First-principles data

r2SCAN+rVV10 shifted to the HSE06 gap predicts that Rb2PbZrSe4 (No. 10) has a n(589 nm) nearly ⊥ ab of 2.65, an index of refraction for b-polarized light (589 nm) of 3.34 and an index of refraction at 3° to the a-axis for a wavelength of 589 nm of 4.16.
r2SCAN+U gives CuMg3O4 (No. 65) a closest Cu–O contact distance of 1.98 Å and a closest Mg–O contact distance of 2.05 Å.
r2SCAN predicts that La2Ni2Pd5In (No. 127) has an average volume per atom of 17.8 Å³ per atom.
r2SCAN+rVV10 gives C2H6TeSBr4 (No. 2) an E_above_hull of 2 meV/atom, an atomization energy per atom of 3.20 eV per atom, a density of 3.30 g/cm^3 and a SOC-corrected formation energy of -0.276 eV per atom.
r2SCAN predicts that Am3O4Br (No. 63) has an Am 6d orbital occupancy per atom of 1.2, a DOS-weighted average of E − E_VBM over occupied Am 6d states of -4.34 eV, an Am 5f orbital occupancy per atom of 6.3, a DOS-weighted average of E − E_VBM over occupied Am 5f states of -0.74 eV, an O 2p orbital occupancy per atom of 4.7 and a DOS-weighted average of E − E_VBM over occupied O 2p states of -3.90 eV.
r2SCAN predicts that SrYAu2Ga2 (No. 164) has a Fermi-level DOS including spin-orbit effects of 0.47 per eV per atom.
r2SCAN+U gives PbVF5 (No. 87) a J_s of 0.058 T.
r2SCAN+rVV10 gives SbNSe (No. 14) a hole effective mass along the c axis of 0.32 mₑ and a hole effective mass along b of 0.42 mₑ.